Computed values

Task: estimate the transition-state theory on rev-vdW-DF2//r2SCAN+rVV10 (no better than guessing on published processes) result for the initial uptake of bis(ethylcyclopentadienyl)ruthenium after the inhibitor pentanenitrile (100 Pa; a layer with a one-molecule gap in each cell wherever it stays) on bare Ru(0001) vs. methylated a-SiO2 as a SiOCH model (2.8 nm⁻² Si-CH3, 1.4 nm⁻² OH) (precursor supplied at 10 Pa) (remark: this method missed its lab check on sticking probabilities; first steps on ideal surfaces, not a film's selectivity; one patch of a glass that a learned potential made; the slab may have a lower form; this approach missed its lab check on selectivity; uptake on Ru(0001) is rough; uptake on SiOCH may be too high).
Answer: log10 of the uptake rate ratio of Ru(0001) to SiOCH at 250 °C 13.3 and log10 of the uptake rate ratio of Ru(0001) to SiOCH at 350 °C 10.5